Calculated properties

According to transition-state theory on r2SCAN+rVV10 (no better than guessing on published processes), the initial uptake of HfCl4 after the inhibitor 3-hexyne (100 Pa; a layer with a one-molecule gap in each cell wherever it stays) on clean Pt(111) vs. amorphous SiO2 with 4.1 OH/nm² (precursor at 10 Pa) (remark: this method missed its lab check on sticking probabilities; first steps on ideal surfaces, not a film's selectivity; one patch of a glass that a learned potential made; the limits are for a further step that takes 1 s or no time; the slab has a lower form; this approach missed its lab check on selectivity; uptake on Pt(111) may be too low) has a lower limit of log10 of the uptake rate on Pt(111) over that on SiO2 (250 °C) of -6.2, a lower limit of log10 of the uptake rate on Pt(111) over that on SiO2 (350 °C) of -7.8, a upper limit of log10 of the uptake rate on Pt(111) over that on SiO2 (250 °C) of 0.0 and a upper limit of log10 of the uptake rate on Pt(111) over that on SiO2 (350 °C) of 0.0.
According to HSE06 ΔSCF on r2SCAN+rVV10 geometries, a surface O atom (bonded to H and Si, and to B of the adsorbate; donating an H bond to O; level with the adsorbate-free surface's top heavy atom) beside intact adsorbed BF3 on (0001) surface of 4H-SiC with every top-layer Si atom terminated by a single OH (coverage 1.02 per nm²) (remark: its lab check passed, but had no case like this; an idealized termination) has a core-level O 1s binding energy (from the vacuum level of the adsorbate-free surface, calibrated to one measured line) of 537.92 eV.
At the binary-encounter-Bethe (BEB) theory on Hartree-Fock orbitals with an ωB97M-V threshold level, gaseous GaMe2(NH3) (name: amminedimethylgallium) (remark: not checked against measurements) shows an electron-impact ionization rate coefficient (Maxwellian electrons, kT = 2 eV) of 1.4e-15 m³/s, an electron-impact ionization rate coefficient (Maxwellian electrons, kT = 3 eV) of 6.2e-15 m³/s, an electron-impact ionization rate coefficient (Maxwellian electrons, kT = 5 eV) of 2.6e-14 m³/s and an electron-impact ionization rate coefficient (Maxwellian electrons, kT = 10 eV) of 1e-13 m³/s.
According to r2SCAN+rVV10, isopropoxodimethylaluminium adsorbed on a full inhibitor layer of butanethiol (bound by BuSH → C4H9S* + ½ H2; 5.7 per nm²), less one molecule per cell, on bare Ru(0001) (1.57 nm² cell) (remark: not checked against measurements) has a molecular adsorption energy (negative if bound) of -0.57 eV.
At the HSE06 ΔSCF on r2SCAN+rVV10 geometries level, an O atom (in a molecule with no bond to the surface; bonded to C and Si; one of 3 alike) of intact adsorbed Si(nPr)(OMe)3 on amorphous SiO2 surface with Si-CH3 species at an areal density of 4.1 nm⁻² (coverage 0.69 per nm²) (remark: its lab check passed, but had no case like this; one small patch, and a learned potential made the glass) shows a core-level O 1s binding energy (from the vacuum level of the adsorbate-free surface, calibrated to one measured line) of 537.11 eV and a core-level O 1s binding-energy shift (relative to the substrate's own line) of -0.17 eV.
At the r2SCAN+rVV10 level, the ligand transfer F* + HBr → Br* + HF, which hands Br to a top Ca atom (originally bonded to 7 F) on CaF2(111) (1.52 nm² cell) shows a length of the new Br-Ca bond in the product of 2.97 Å.
According to PBE0-D3(BJ)/SMD//B3LYP-D4, the reaction of GeH2(SiH3)–OH (model compound for SiGe) with HF and the H3O⁺ ion that cleaves the Ge–O linkage in water (3 further explicit waters, etchant at 1 mol/L, its parts already together, associative path) (remark: this method missed its lab check; the change with temperature is unreliable; rough, as its top isn't a saddle) has a log10 of the Eyring rate per bond in s⁻¹ (80 °C, 1 mol/L of preassociated etchant) of 7.2.
At the HSE level, Al at the Ti position (Al_Ti) in tetragonal SrTiO3 [I4/mcm, no. 140] (charge 0, spin 1/2, about C1 symmetry, nucleus: Al with 6 O at 1.88 to 1.95 Å, part of the defect, 1.92 Å from the atom with the most spin) (remark: this charge is never the stable one; some of the distortion may be the host's own) shows a quadrupole coupling eQVzz/h of ²⁷Al of 2.51 MHz, a field-gradient asymmetry η of 0.27, a net spin on the atom (in its Voronoi cell) of -0.009 electrons, a net s spin on the atom (in its PAW sphere) of -0.002 electrons, a net p spin on the atom (in its PAW sphere) of -0.004 electrons and a net d spin on the atom (in its PAW sphere) of -0.003 electrons.
According to HISS, a V_O+2H complex in a-InZnO (In:Zn = 1:3) (remark: a learned potential made the glass; not checked against measurements; in r2SCAN it would probably ionise first at some sites; a larger cell would probably lower r2SCAN's barrier at some sites) has a standard deviation over sites of the lowest single-hop barrier (charge 0, from two H on metals to one H on metal and a hydroxyl) of 0.33 eV.
According to r²SCAN, W [Im-3m, no. 229] (in compression along [110], other stresses relaxed) has a transverse strain (along [001], at 11.2% compressive strain) of 6.2 %, a transverse strain (along [001], at 12% compressive strain) of 7.1 %, a transverse strain (along [001], at 12.5% compressive strain) of 7.9 %, a transverse strain (along [001], at 13% compressive strain) of 8.8 % and a transverse strain (along [001], at 14% compressive strain) of 11.1 %.
At the HSE06 on r2SCAN geometries level, a Ga atom (neighbours O at 1.84, 1.85 and 1.89 Å; nearest metal Zn at 2.61 Å; 1.78 Å from the defect) with the most spin in its sphere at an O vacancy (charge +1; the missing O was bonded to 1 Ga and 2 Zn; nearest metals Zn at 1.6 Å, Ga at 1.8 Å, Zn at 2.4 Å, Ga at 3.2 Å and Zn at 3.4 Å) in amorphous Ga-Zn oxide (Ga:Zn = 1:2) (remark: a learned potential made the glass; this form is never the stable one in HSE06) shows a net s spin on the atom (in its PAW sphere) of 0.076 electrons, a net p spin on the atom (in its PAW sphere) of 0.097 electrons and a net d spin on the atom (in its PAW sphere) of 0.013 electrons.
At the r²SCAN level, (111) cleavage with Si replacing Cu atoms at the fracture plane in Cu [Fm-3m, no. 225] (4.52 Si per nm² or 1 per 4 primitive cells of the plane, neutral cell, cut between atomic planes 2.06 Å apart, with Si on the relaxed surface after cleaving) shows a Bader charge of Si of 0.00 e, a shortest Si-Cu distance of 2.526 Å and a height of Si above the outermost host atom of -0.01 Å.
At the RPBE//r2SCAN+rVV10 level, the reaction Co* + Cl* + HBr(g) → CoBr* + HCl(g) at a top Co atom (originally bonded to 5 Cl) on CoCl2 (10-14) surface (1.49 nm² cell) (remark: not checked against measurements) shows a reaction energy of the ligand's uptake of -0.06 eV.
According to HSE06-D3(BJ)//r2SCAN+rVV10 with a ωB97M-V cluster correction, the etch step (*Si)SiCl3 + *Si-Cl → *Si-*Si + SiCl4(g), where the two that stay were already bonded before the step (SiCl4 leaving, with a neighbour's Cl; once the site has reacted with 2 HCl) on Cl-terminated Si(111) with one Cl per top-layer Si atom (1.15 nm² cell) (remark: not checked against measurements; includes the strain of a crowded layer) has a reaction energy (to the adsorbed products, before desorption) of -0.59 eV.
At the PBE0-D4//rev-vdW-DF2 level, bulk crystalline scandium acetylacetonate [Sc(acac)3] (molecular crystal, space group Pbca, 8 formula units per primitive cell, hypothetical packing copied from the V analogue) (remark: the same calculation in rev-vdW-DF2 missed its lab check on differences between like compounds) shows a static sublimation energy (no vibrations) of 130.5 kJ/mol, a sublimation enthalpy at 298 K of 125.2 kJ/mol and a D4 dispersion part of the static sublimation energy of 137.5 kJ/mol.
According to scalar-relativistic MP2, the isolated neutral Al–P diatomic system (lowest electronic state found, classical scattering by the repulsive part of the potential, by centre-of-mass energy) (remark: not checked against measurements) has a momentum-transfer cross section (at 100 eV) of 2.72 Å², a momentum-transfer cross section (at 300 eV) of 1.45 Å², a momentum-transfer cross section (at 1000 eV) of 0.674 Å² and a momentum-transfer cross section (at 3000 eV) of 0.267 Å².